First-principles data

With PET-OMat-S+D3(BJ) (machine-learned potential), we obtain for BaMg2Sb2 (P-3m1, no. 164) a formation energy of -0.74 eV/atom.

Calculations on F6Mg2OZn2 (Pmmn, no. 59) with GGA-PBEsol yield a formation energy of -2.74 eV/atom.

Calculations on ordered In0.5Ga0.5Sb (Cm, no. 8) with optB86b-vdW (remark: doubtful: it includes the strain energy of another functional's geometry) yield a formation energy of 0.01 eV/atom.

Calculations on ordered Ge0.5Sn0.5Cl2 (C2/m, no. 12) with WC (remark: doubtful: it includes the strain energy of another functional's geometry) yield a formation energy of -0.89 eV/atom.

Calculations on InAlO3 (R3) with GGA-PBE yield a formation energy of -2.18 eV/atom.

With PBE+D3(BJ), we obtain for AlIMgSe2 (P2/m, no. 10) a formation energy of -0.72 eV/atom.

Experiment gives NiSi2 (Fm-3m) a formation enthalpy of -94.2 kJ/mol (298 K). With GGA-PBEsol, we obtain for nickel disilicide (NiSi2) (Fm-3m, no. 225) a formation energy of -0.44 eV/atom.

Calculations on BiSe2Tl (R-3m, no. 166) with GGA-PBEsol yield a formation energy of -0.42 eV/atom.

Calculations on MgO8SnTa2 (Amm2, no. 38) with GGA-PBE yield a formation energy of -2.30 eV/atom.

With rev-vdW-DF2, we obtain for GeMgO6Si2 (R3, no. 146) a formation energy of -2.47 eV/atom.

Calculations on Ge2SrZn2 (I4/mmm, no. 139) with SevenNet-l3i5 (machine-learned potential) yield a formation energy of -0.37 eV/atom.

With SevenNet-l3i5+D3(BJ) (machine-learned potential), we obtain for La2ScAlO6 (R-3) a formation energy of -3.51 eV/atom.